Crystal; Space group; Theory; Magnetic moment per atom [Bohr magnetons per atom]
Ti₅Hf₁₆BiO₄₄; P1; DFT-r2SCAN; 0.00
Y12Hf15N28; R3m; DFT-r2SCAN; 0.00
LaLuTiO5; P21/c; DFT-HSE06; 0.00
In2Zr6N3S6; R-3; DFT-r2SCAN; 0.00
Au₂Ta₂C; P3̄m1; DFT-r2SCAN; 0.00
WSnLiNaN₄; I4̄; r2SCAN+rVV10; 0.00
MnLi₂Te₂; P3̄m1; DFT-r2SCAN; 0.00
Nb₈CsSi₂Te₈; P4/m; r2SCAN+rVV10; 0.00
AuLa₂Rb₃S₄; P2₁/m; DFT-r2SCAN; 0.00
SnAs; C2/m; r2SCAN+rVV10; 0.00
Pt₄CsTe₂; Cmmm; DFT-r2SCAN; 0.00
GaPtMgLi; P3̄m1; r2SCAN+rVV10; 0.00
2H-NbS₂; -; r2SCAN+rVV10; 0.00
NiCo₂Fe₂Ti; P4/nmm; DFT-r2SCAN; 0.08
HfGeS; P4/nmm; revTPSS; 0.00
Sn₂KGe₃; C2/m; DFT-r2SCAN; 0.00
GeTa₂O₆; Cc; DFT-r2SCAN; 0.00
B2 NiSi; Pm-3m; DFT-r2SCAN; 0.00
Ga₂N; Cm; DFT-r2SCAN; 0.00
HfRb₂O₃; Cmcm; DFT-r2SCAN; 0.00
Y₁₅Ge₃₂; P321; DFT-r2SCAN; 0.00
SnBi₂Sr₅O₁₂; P2₁/c; DFT-r2SCAN; 0.00
Cu6TaO8Cl; Fm-3m; r2SCAN+U+rVV10; 0.00
LaSrN₃; Cmcm; DFT-r2SCAN; 0.00